First-principles data

With r2SCAN+rVV10, we obtain for the (110) surface of Sr2MgSe3 (Cmc21) a surface energy of 0.57 J/m².
With r²SCAN, we obtain for the (10-1) surface of Y3C2 (C2/m) a surface energy of 1.11 J/m².
Calculations on the (021) surface of NaCuO2 (Cmcm) with r2SCAN+U yield a surface energy of 1.35 J/m².
With r²SCAN, we obtain for the orthorhombic IrPd2Sb2Te(112) surface (Pnma) a surface energy of 0.75 J/m².
Calculations on the (310) surface of SiTe2 (Ibam) with r2SCAN+rVV10 yield a surface energy of 0.16 J/m².
Calculations on the orthorhombic YIrAl(112) surface (Pnma) with r²SCAN yield a surface energy of 1.49 J/m².
With r²SCAN, we obtain for the rhombohedral CaMg2Zr3N6(11-20) surface (R3m) a surface energy of 1.93 J/m².
Calculations on the cubic Sm3Ni3Sb4(111) surface (I-43d) (no spin) with r²SCAN yield a surface energy of 1.16 J/m².
With r²SCAN, we obtain for the monoclinic Pd5AgAu3In(40-3) surface (C2/m) a surface energy of 1.17 J/m².
With r²SCAN, we obtain for the hexagonal SrBeGeO4(0001) surface (P63) (remark: perhaps lowered by a distortion) a surface energy of 1.28 J/m².
With r²SCAN, we obtain for the hexagonal Ca2PtSi3(20-21) surface (P6/mmm) a surface energy of 1.07 J/m².
Calculations on the tetragonal VMo7(113) surface (P4/mmm) with r²SCAN yield a surface energy of 3.30 J/m².
With r2SCAN+rVV10, we obtain for the tetragonal AgCuAuTaTe4(101) surface (P-42m) (remark: may be polar) a surface energy of 0.63 J/m².
With r²SCAN, we obtain for the monoclinic Sr2CoTaO6(110) surface (Cm) (remark: may be polar) a surface energy of 1.27 J/m².
With PBEsol, we obtain for the hexagonal K2Sc6Te9(0001) surface (P-62m) a surface energy of 0.24 J/m².
Calculations on the monoclinic Ca9Bi2Te6(11-1) surface (P21/c) with r2SCAN+rVV10 yield a surface energy of 0.59 J/m².